Computed values

SCAN+rVV10 run on Ge3Si2 [Imma] finished: formation energy from the elements = 0.02 eV per atom
DFT (LDA) run on LiGa2PSe2 [I-4m2] finished: formation energy from the elements = -0.71 eV per atom
DFT-r2SCAN run on MgScAg2 [P4/mmm] finished: formation energy from the elements = -0.25 eV per atom
rev-vdW-DF2 run on Mg4Sn3S7 [Imm2] (remark: doubtful: it includes the strain energy of another functional's geometry) finished: formation energy from the elements = -1.10 eV per atom
rev-vdW-DF2 run on Ba2N [R-3m] finished: formation energy from the elements = -0.58 eV per atom
MS-PBEl run on ZnTiO3 (zinc metatitanate) [R-3], R-3 ordered phase, 38% dissimilar pairs (remark: doubtful: it includes the strain energy of another functional's geometry) finished: formation energy from the elements = -2.30 eV per atom
DFT-HSE06 run on ordered CdS0.5Se0.25Te0.25 [C2] finished: formation energy from the elements = -0.69 eV per atom
MACE-MPA-0 (machine-learned potential) run on ZrRu3Ge2Si2 [Pm] finished: formation energy from the elements = -0.39 eV per atom
DFT-r2SCAN run on NaTlRuF6 [F-43m] finished: formation energy from the elements = -2.19 eV per atom
TM run on CsTlRuCl6 [F-43m] (remark: doubtful: it includes the strain energy of another functional's geometry) finished: formation energy from the elements = -1.15 eV per atom
r²SCAN-L run on Nb2Mo3 [R-3m] (remark: doubtful: it includes the strain energy of another functional's geometry) finished: formation energy from the elements = -0.12 eV per atom
r²SCAN+rVV10 run on C24H15F6O8AsS8 [P-1] finished: formation energy from the elements = -0.47 eV per atom